Calculated properties

1. Pb3CdSeTe3 in Cm, +3% biaxial strain in the (001) plane, other dimensions held: DFT (r2SCAN) average nearest-neighbor distance 3.030 Å, min. Cd–1NN distance 2.766 Å, maximum first-shell bond length around cadmium 3.810 Å
2. Ir6AgPt in P4/mmm: HSE12s electronic density of states near the Fermi level (within about 0.2 eV) 1.052 states/eV per atom, polycrystalline shear modulus in the Voigt-Reuss-Hill approximation 141.0 GPa, Hill-averaged Young's modulus 370.1 GPa, stiffness matrix element C11 494.1 GPa, stiffness matrix element C12 253.5 GPa, stiffness matrix element C13 246.4 GPa
3. Co3AgSn3 in Cm: AM05 total magnetic moment per atom 0.16 μB/atom
4. Ir6FeTi in P-6m2: TPSS (remark: not the ground state) electronic density of states near the Fermi level (within about 0.2 eV) 0.759 states/eV per atom, spin polarisation in the vicinity of the Fermi level 34.59 %, max. atomic spin moment m_s 2.491 μ_B
5. Al4Cu3Pt in Im-3m: HISS electronic density of states near the Fermi level (within about 0.2 eV) 0.157 states/eV per atom
6. Sn4Co in P4/nbm: DFT (PBEsol) lattice parameter a 6.162 Å, lattice parameter c 5.697 Å, ρ 8.196 g cm⁻³, average nearest-neighbor distance 2.668 Å, min. Co–1NN distance 2.668 Å, maximum first-shell bond length around cobalt 2.668 Å
7. Pt3LaB in P4mm: hybrid DFT (HSE06) lowest zone-center optical phonon frequency (negative if imaginary) 79.43 cm^-1
8. CuPdPtNi in F-43m: hybrid DFT (HSE06) electronic density of states near the Fermi level (within about 0.2 eV) 0.621 states/eV per atom, spin polarisation in the vicinity of the Fermi level -76.01 %, max. atomic spin moment m_s 1.331 μ_B
9. ordered SnSe0.25S0.75 in Cm, Cm order with 40% unlike pairs: hybrid DFT (HSE06) (remark: doubtful: it includes the strain energy of another functional's geometry) energy relative to the Cm ordering with 50% unlike pairs -0.045 meV/atom
10. CrAg4 in P-1, on the lattice of CrPt4: DFT (r2SCAN) electronic density of states near the Fermi level (within about 0.4 eV) 0.351 states/eV per atom, max. atomic spin moment m_s 3.541 μ_B
11. SrCaMo2O8 in I-4: SCAN (remark: doubtful) hole effective mass (harmonic mean over directions) 2.349 m0
12. PbCu2SrSb2 in P-3m1: PET-MAD-S 1.6 (machine-learned potential) incompressibility 51 GPa